Simulation summary

Task: estimate the r2SCAN+rVV10 result for a B atom (in BCl2; bonded to 2 Cl, and to Si of the surface) of reacted BCl3 (split into BCl2 (on Si) and Cl (on Si)) on bare Si(111), with adatoms and rest atoms (2×2) (θ = 0.65 nm⁻²) (remark: the real surface's full reconstruction is left out; other products may be lower).
Answer: length of the shortest boron–chlorine bond 1.75 Å, maximum B–Cl bond length 1.76 Å, B–Si bond length to the surface 2.01 Å and vertical distance above the highest heavy atom of the adsorbate-free surface 0.8 Å